{"compound": "TaF₅ adsorbed on the α-cristobalite SiO₂ (101) surface (4.9 single silanols nm⁻²)", "system": "molecular adsorption, coverage 0.61 nm⁻²", "method": "HSE06-D3//r²SCAN+rVV10", "remark": "the same calculation in r2SCAN+rVV10 missed its lab check; counts from the monomer, though the vapour can be largely dimers", "adsorption energy (negative if bound) [eV]": -1.32}
{"compound": "MeNH2 adsorbed on amorphous Al2O3 with 7.2 OH per nm²", "system": "molecular adsorption, coverage 0.90 nm⁻²", "method": "HSE06-D3//r²SCAN+rVV10", "remark": "not checked against measurements; one small patch, and a learned potential made the glass; the surface is metastable, as it has a lower form", "adsorption energy (negative if bound) [eV]": -1.39}
{"compound": "H₂O adsorbed on C49 TiSi₂(021) with Si termination (a < c < b setting)", "method": "RPBE//rev-vdW-DF2", "remark": "the same calculation in rev-vdW-DF2 missed its lab check", "adsorption energy (negative if bound) [eV]": 0.00}
{"compound": "PH₃/hydroxylated m-HfO₂(-111), OH density 2.3 nm⁻² terminal and 2.3 nm⁻² bridging", "system": "molecular adsorption, coverage 0.76 nm⁻²", "method": "HSE06-D3//r²SCAN+rVV10", "remark": "not checked against measurements", "adsorption energy (negative if bound) [eV]": -0.87}
{"compound": "AlH3(N(CH3)3) adsorbed on Ir(111) precovered with 11.6 F per nm²", "system": "lateral cell area: 1.03 nm²", "method": "optB88-vdW//rev-vdW-DF2", "remark": "the same calculation in rev-vdW-DF2 missed its lab check on clean surfaces; it may split as it lands", "adsorption energy (negative if bound) [eV]": -6.62}
{"compound": "C₂H₄/β-Si₃N₄(0001) adsorption system with site densities of 6.0 per nm² for OH and 6.0 per nm² for NH", "system": "molecular adsorption, coverage 0.67 nm⁻²", "method": "rev-vdW-DF2//r²SCAN+rVV10", "remark": "not checked against measurements; the surface is metastable, as it has a lower form", "adsorption energy (negative if bound) [eV]": -0.23}
{"compound": "BH₃ on Si(100)-(2×1) with each dimer atom capped by a single Cl", "system": "molecular adsorption, coverage 0.85 nm⁻²", "method": "ωB97M-V//r²SCAN+rVV10", "remark": "not checked against measurements; counts from the monomer, though the vapour can be largely dimers; at best metastable, as a reacted form is lower in r2SCAN+rVV10", "adsorption energy (negative if bound) [eV]": -0.33}
{"compound": "SiMe3(NMe2) adsorbed on bare β-Mo2N(001)", "system": "molecular adsorption, coverage 0.69 nm⁻²", "method": "rev-vdW-DF2", "remark": "the same calculation in r2SCAN+rVV10 missed its lab check; the surface is metastable, as it has a lower form", "adsorption energy (negative if bound) [eV]": -1.37}